| Compound | Space group | Theory | Result |
|---|---|---|---|
| BaMgIn2Ga2 | P-3m1 | r2SCAN | field gradient Vzz (Ba) -2.03 ×10²¹ V/m²; field gradient's asymmetry (Ba) 0.00; quadrupole coupling size (Ba) 11.6 MHz; highest NQR line (Ba) 5.81 MHz; field gradient Vzz (Mg) 0.12 ×10²¹ V/m²; field gradient's asymmetry (Mg) 0.00 |
| Pd4Sb | I4/m | r2SCAN | field gradient Vzz (Pd) 4.47 ×10²¹ V/m²; field gradient's asymmetry (Pd) 0.61; quadrupole coupling size (Pd) 71.3 MHz; highest NQR line (Pd) 20.1 MHz; field gradient Vzz (Sb) 6.25 ×10²¹ V/m²; field gradient's asymmetry (Sb) 0.00 |
| YMnFeO5 | Pbam | r²SCAN+U | field gradient Vzz (Y) 4.77 ×10²¹ V/m²; field gradient's asymmetry (Y) 0.98; field gradient Vzz (Mn) -3.14 ×10²¹ V/m²; field gradient's asymmetry (Mn) 0.88; quadrupole coupling size (Mn) 25.1 MHz; highest NQR line (Mn) 6.77 MHz |
| ZrTi4Rh | C2/m | r2SCAN | field gradient Vzz (Zr) 4.07 ×10²¹ V/m²; field gradient's asymmetry (Zr) 0.33; quadrupole coupling size (Zr) 17.3 MHz; highest NQR line (Zr) 5.09 MHz; field gradient Vzz (Rh) -4.44 ×10²¹ V/m²; field gradient's asymmetry (Rh) 0.88 |
| YRhGa4Al | P4/mmm | r2SCAN | field gradient Vzz (Y) -2.25 ×10²¹ V/m²; field gradient's asymmetry (Y) 0.00; field gradient Vzz (Ga) 12.6 ×10²¹ V/m²; field gradient's asymmetry (Ga) 0.36; quadrupole coupling size (Ga) 52.0 MHz; highest NQR line (Ga) 26.5 MHz |
| Ca3Bi2F | Pnma | r²SCAN+rVV10 | field gradient Vzz (F) 0.51 ×10²¹ V/m²; field gradient's asymmetry (F) 0.35 |
| NaPuI4 | C2/m | r²SCAN+rVV10 | field gradient Vzz (Na) 0.32 ×10²¹ V/m²; field gradient's asymmetry (Na) 0.09; quadrupole coupling size (Na) 0.799 MHz; highest NQR line (Na) 0.400 MHz |
| La2RhAgZn4 | Amm2 | r2SCAN | field gradient Vzz (Rh) 16.8 ×10²¹ V/m²; field gradient's asymmetry (Rh) 0.17; field gradient Vzz (Ag) 14.3 ×10²¹ V/m²; field gradient's asymmetry (Ag) 0.01 |
| LaCuPCl | R-3m | r²SCAN+rVV10 | field gradient Vzz (La) 2.52 ×10²¹ V/m²; field gradient's asymmetry (La) 0.00; quadrupole coupling size (La) 12.5 MHz; highest NQR line (La) 2.69 MHz; field gradient Vzz (Cu) 1.21 ×10²¹ V/m²; field gradient's asymmetry (Cu) 0.00 |
| NiZn2Si2 | C2/m | r2SCAN | field gradient Vzz (Ni) 1.55 ×10²¹ V/m²; field gradient's asymmetry (Ni) 0.91; quadrupole coupling size (Ni) 6.06 MHz; highest NQR line (Ni) 3.42 MHz |
| Y7Al | Fm-3m | r2SCAN | field gradient Vzz (Al) 0.00 ×10²¹ V/m² |
| NaSn2SbCl8 | P2/m | r²SCAN+rVV10 | field gradient Vzz (Na) 0.51 ×10²¹ V/m²; field gradient's asymmetry (Na) 0.72; quadrupole coupling size (Na) 1.28 MHz; highest NQR line (Na) 0.694 MHz; field gradient Vzz (Sn) -4.08 ×10²¹ V/m²; field gradient's asymmetry (Sn) 0.33 |
| C24H32I6N4Pb | P-1 | r²SCAN+rVV10 | field gradient Vzz (Pb) 9.71 ×10²¹ V/m²; field gradient's asymmetry (Pb) 0.17 |
| MgMnRu2 | P4/mmm | r2SCAN | field gradient Vzz (Mg) 0.17 ×10²¹ V/m²; field gradient's asymmetry (Mg) 0.00; quadrupole coupling size (Mg) 0.828 MHz; highest NQR line (Mg) 0.248 MHz; field gradient Vzz (Mn) -0.43 ×10²¹ V/m²; field gradient's asymmetry (Mn) 0.00 |
| CsLi2BrCl2 | Cmcm | r²SCAN+rVV10 | field gradient Vzz (Cs) -4.03 ×10²¹ V/m²; field gradient's asymmetry (Cs) 0.20; quadrupole coupling size (Cs) 0.334 MHz; highest NQR line (Cs) 0.071 MHz; field gradient Vzz (Li) -0.104 ×10²¹ V/m²; field gradient's asymmetry (Li) 0.85 |
| Y2O(CN2)2 | C2/c | r2SCAN | field gradient Vzz (Y) 8.10 ×10²¹ V/m²; field gradient's asymmetry (Y) 0.73; field gradient Vzz (C) -4.28 ×10²¹ V/m²; field gradient's asymmetry (C) 0.10; field gradient Vzz (O) -1.78 ×10²¹ V/m²; field gradient's asymmetry (O) 0.14 |
| BiCrS2 | P2_1/m | r²SCAN+rVV10 | field gradient Vzz (Bi) 70.1 ×10²¹ V/m²; field gradient's asymmetry (Bi) 0.04; quadrupole coupling size (Bi) 715 MHz; highest NQR line (Bi) 119 MHz; field gradient Vzz (Cr) 0.67 ×10²¹ V/m²; field gradient's asymmetry (Cr) 0.26 |
| Hf5TiIn2 | I4/mmm | r2SCAN | field gradient Vzz (Ti) -3.76 ×10²¹ V/m²; field gradient's asymmetry (Ti) 0.00; quadrupole coupling size (Ti) 22.4 MHz; highest NQR line (Ti) 4.81 MHz; field gradient Vzz (In) -14.1 ×10²¹ V/m²; field gradient's asymmetry (In) 0.00 |
| AgMnCrS4 | Imma | r2SCAN | field gradient Vzz (Ag) -0.82 ×10²¹ V/m²; field gradient's asymmetry (Ag) 0.05; field gradient Vzz (Mn) -1.72 ×10²¹ V/m²; field gradient's asymmetry (Mn) 0.51; quadrupole coupling size (Mn) 13.7 MHz; highest NQR line (Mn) 3.93 MHz |
| Zr3PdPt2In2Al | Amm2 | r2SCAN | field gradient Vzz (Pd) 6.76 ×10²¹ V/m²; field gradient's asymmetry (Pd) 0.16; quadrupole coupling size (Pd) 108 MHz; highest NQR line (Pd) 32.2 MHz; field gradient Vzz (In) 5.20 ×10²¹ V/m²; field gradient's asymmetry (In) 0.99 |
| RbK3Np2Se6 | C2/m | r²SCAN+rVV10 | field gradient Vzz (Rb) -5.35 ×10²¹ V/m²; field gradient's asymmetry (Rb) 0.80; quadrupole coupling size (Rb) 17.3 MHz; highest NQR line (Rb) 9.50 MHz |
| Co2PdPtSi2 | P4mm | r2SCAN | field gradient Vzz (Co) 1.24 ×10²¹ V/m²; field gradient's asymmetry (Co) 0.38; quadrupole coupling size (Co) 12.6 MHz; highest NQR line (Co) 2.66 MHz; field gradient Vzz (Pd) -5.00 ×10²¹ V/m²; field gradient's asymmetry (Pd) 0.00 |
| SrPbGeO4 | P2_12_12_1 | r2SCAN | field gradient Vzz (Ge) -4.26 ×10²¹ V/m²; field gradient's asymmetry (Ge) 0.98; quadrupole coupling size (Ge) 20.2 MHz; highest NQR line (Ge) 3.09 MHz |
| Ba2Zn4GaAl3 | P-4m2 | r2SCAN | field gradient Vzz (Ba) 3.22 ×10²¹ V/m²; field gradient's asymmetry (Ba) 0.32; quadrupole coupling size (Ba) 18.4 MHz; highest NQR line (Ba) 9.34 MHz; field gradient Vzz (Ga) -4.41 ×10²¹ V/m²; field gradient's asymmetry (Ga) 0.00 |
| Y2Ir3Si5 | Ibam | r2SCAN | field gradient Vzz (Y) 3.92 ×10²¹ V/m²; field gradient's asymmetry (Y) 0.67 |
| BaRhIn | Pnma | r2SCAN | field gradient Vzz (In) -2.23 ×10²¹ V/m²; field gradient's asymmetry (In) 0.62; quadrupole coupling size (In) 41.6 MHz; highest NQR line (In) 6.71 MHz |
| Y6Ge2BiTe3 | C2/m | r²SCAN+rVV10 | field gradient Vzz (Ge) 1.10 ×10²¹ V/m²; field gradient's asymmetry (Ge) 0.59; quadrupole coupling size (Ge) 5.20 MHz; highest NQR line (Ge) 0.842 MHz; field gradient Vzz (Bi) 4.51 ×10²¹ V/m²; field gradient's asymmetry (Bi) 0.66 |
| RbCdP | P6_3/mmc | r²SCAN+rVV10 | field gradient Vzz (P) -3.93 ×10²¹ V/m²; field gradient's asymmetry (P) 0.00 |
| BaSrZnS3 | Pnma | r²SCAN+rVV10 | field gradient Vzz (Ba) -7.81 ×10²¹ V/m²; field gradient's asymmetry (Ba) 0.90; quadrupole coupling size (Ba) 44.5 MHz; highest NQR line (Ba) 25.1 MHz; field gradient Vzz (Sr) -2.22 ×10²¹ V/m²; field gradient's asymmetry (Sr) 0.64 |
| LaAg2Zn9 | R-3m | r2SCAN | field gradient Vzz (La) -1.53 ×10²¹ V/m²; field gradient's asymmetry (La) 0.00; quadrupole coupling size (La) 7.64 MHz; highest NQR line (La) 1.64 MHz; field gradient Vzz (Ag) 0.85 ×10²¹ V/m²; field gradient's asymmetry (Ag) 0.00 |
| monoclinic LiYO2 | P2_1/c | r2SCAN | field gradient Vzz (Li) 0.37 ×10²¹ V/m²; field gradient's asymmetry (Li) 0.86; quadrupole coupling size (Li) 0.357 MHz; highest NQR line (Li) 0.199 MHz; field gradient Vzz (Y) -1.62 ×10²¹ V/m²; field gradient's asymmetry (Y) 0.98 |
| GaGeF5 | Immm | r2SCAN | field gradient Vzz (Ga) -3.38 ×10²¹ V/m²; field gradient's asymmetry (Ga) 0.99; quadrupole coupling size (Ga) 14.0 MHz; highest NQR line (Ga) 8.04 MHz; field gradient Vzz (Ge) -5.52 ×10²¹ V/m²; field gradient's asymmetry (Ge) 0.76 |